Simulation summary

Crystal, Symmetry, System, Functional, Remark, Result
HgGa4Sb4Te, R3m, La on Hg's site, r2SCAN+rVV10 with HSE06 band edges, -, transition level above valence band (+1/0) 0.57 eV; transition level below conduction band (+1/0) 0.00 eV
Al7BN8, Cm, "P on Al's site, site 4b at 0.26 0.25 0.51, in the growth that favours it most", r2SCAN with HSE06 band edges, further charges may be stable, formation energy with Fermi level in mid gap -0.29 eV
CsCl-type ruthenium monosilicide, Pm3̄m, Sc at infinite dilution, r2SCAN meta-GGA, it replaces Si; with a chemical potential of -1.3 eV for the replaced atom, heat of solution from its element -2.40 eV
AgMn(PO4)2, C2/m, "(10-1) surface, ending in O over O and 2 O, from the bulk band edges", HSE06 hybrid DFT, -, ionization energy 9.0 eV
Fe₂ScF₉ (011̄1) surface, P3̄m1, "terminated by a half layer of F, with Fe₂ScF₆ beneath", r2SCAN+U, -, outer atoms move out from slab middle (F) -0.03 Å
SiSe2, I4/mcm, "O on Se's site, in the growth that favours it most", r2SCAN+rVV10 with HSE06 band edges, -, formation energy with Fermi level at valence band top (charge 0) 1.06 eV
GaCr(BO3)2, R-3, "(01-12) surface, ending in half a plane of O over half a plane of B2O2, half a plane of O and GaCr", r2SCAN+U, -, surface energy 1.4 J/m2
pyrite iron disulphide (110) surface, -, "S-terminated, with Fe₂S₂ beneath", r2SCAN meta-GGA, -, work function 5.2 eV
Ca₃Al₂As₄, C2/c, "Ca vacancy (V_Ca), 8f (0.12, 0.37, 0.98), growth conditions giving the lowest defect formation energy", r2SCAN with HSE06 band edges, -, formation energy with Fermi level in mid gap 0.25 eV
zinc oxalate, P2₁/c, "Cl at the O position (Cl_O), lattice site 4e (0.2, 0.2, 0.82), growth environment where the defect forms most readily", r2SCAN with HSE06 band edges, -, formation energy with Fermi level in mid gap 2.33 eV
BaSrPt, C2/m, -, r2SCAN+rVV10, -, states at Fermi level with spin-orbit coupling 0.38 per eV per atom
MoTeSe, P63mc, -, r2SCAN+rVV10, -, exfoliation energy 25.0 meV/Å²; exfoliation energy 84 meV/atom; layer step in vacuum level 0.79 eV; layer thickness between outermost nuclei 3.45 Å; layer strain when freed 0.0 %
AlN, Fm-3m, Si on Al's site, HSE06 hybrid DFT, -, transition level above valence band (+1/-1) 5.19 eV; transition level below conduction band (+1/-1) 0.87 eV
KCoP₃O₉, P6̄c2, "(Co_K + K_Co) defect complex, charge: 0", r2SCAN+U, -, energy to exchange two nearby atoms 2.96 eV
chromium niobate (001) surface, C2/m, "terminated by 2 O, with Cr beneath, from the bulk band edges", r2SCAN+U, -, electron affinity 3.6 eV
SrB₂S₄ (010) surface, P2₁/c, "S-terminated, with B beneath, from the bulk band edges", r2SCAN meta-GGA, -, ionization energy 5.7 eV
GaTi4S8, F-43m, "(110) surface, ending in S (out of TiS) over half a plane of S, Ti (out of TiS), GaTi2S4, TiS, 2 S, TiS and GaTi2S4", r2SCAN meta-GGA, -, tensile surface stress averaged over directions 0.3 N/m
β-silicon nitride, -, complex of C at the Si position and interstitial O (C_Si–Oᵢ), r2SCAN meta-GGA, C_Si–O_i can rearrange into a lower defect, metastable transition level above valence band (-1/-2) 1.64 eV; metastable transition level above valence band (-2/-3) 4.89 eV
Y₃ScAl₈ (101̄1) surface, R3m, "Al-terminated, with Y, 3 Al, Y, Al and Sc beneath and, on the other side, Y-terminated, with 3 Al and Sc beneath", r2SCAN meta-GGA, -, mean surface energy 1.39 J/m²; mean tensile surface stress averaged over directions 1.5 N/m
Mg₅CdS₆ (111) surface, C2/m, "Mg₂S₂-terminated, with MgCdS₂ beneath", r2SCAN meta-GGA, -, surface energy 0.7 J/m2
Y₃Mg₂RhIr₂In (031) surface, Amm2, "terminated by a half layer of Mg, with 2 Y beneath", r2SCAN meta-GGA, -, work function 2.9 eV
Co3Ga2Ge, Cmmm, dilute Ru solute, r2SCAN meta-GGA, it replaces Co; with a chemical potential of -0.14 eV for the replaced atom, heat of solution from its element -0.36 eV
BaCu₄S₃ (010) surface, Cmcm, "Ba-terminated, with 2 S beneath", r2SCAN meta-GGA, -, filled surface states above valence top 0.19 eV; tensile surface stress averaged over directions -0.7 N/m
4H-SiC, P63mc, Be on Si's site next to Ga on Si's site, HSE06 hybrid DFT, -, net spin moment (charge -2) 1 μB; net spin moment (charge -3) 0 μB
CuCoO₃ (0001) surface, R3̄, "Cu-terminated, with 3 O beneath", r2SCAN+U, -, tensile surface stress averaged over directions -0.1 N/m
GaSbP (P content 62.2%), F4̄3m, random-alloy phase, r2SCAN+rVV10, -, volume 23 Å³/atom
monoclinic lanthanum dititanate, -, "F at the O position (F_O), position 2a, x/a = 0.4, y/b = 0.76, z/c = 0.06", HSE06 hybrid DFT, further charges may be stable, zero phonon line (hole capture at charge 0) 4.01 eV; relaxation energy (hole capture at charge 0) 1.02 eV; mean phonon energy (hole capture at charge 0) 80 meV; lower bound on the Huang Rhys factor (hole capture at charge 0) 12.8; classical barrier to nonradiative capture (hole capture at charge 0) 2.18 eV; emission peak if radiative (hole capture at charge 0) 2.99 eV
orthorhombic yttrium trifluoride, -, "Bᵢ diffusion, charge state -1, unpaired electrons: 2", HSE06 hybrid DFT, "In HSE06 the form with 0 unpaired electrons is 0.13 eV lower, and its own barrier is 1.29 eV; this method missed its lab check", migration barrier (within the (1 0 0) plane) 1.15 eV
Zr3GaC2, P63/mmc, dilute Si solute, r2SCAN meta-GGA, it replaces Ga, heat of solution at saturation 0.52 eV; change of volume -2.8 Å³ per solute atom
bismuth tetroxide (100) surface, C2/c, "terminated by a half layer of Bi, with O beneath, from the bulk band edges", r2SCAN meta-GGA, -, electron affinity 4.1 eV
BaMo₂O₂(P₂O₇)₂ (010) surface, P2₁/c, "terminated by a half layer of O, with a half layer of O, MoP, O, O, O, O, P, O, O, Ba, O, O, P, O, O, O, O, MoP, 2 O, 2 O and MoP beneath", r2SCAN+U, -, calculated gap at face 1.26 eV
Sb₂AsS₂, C2/m, "F at the S position (F_S), Wyckoff 4i, x = 0.4, y = 0, z = 0.07, growth conditions giving the defect its lowest formation energy", r2SCAN+rVV10 with HSE06 band edges, further charges may be stable, formation energy with Fermi level in mid gap 0.46 eV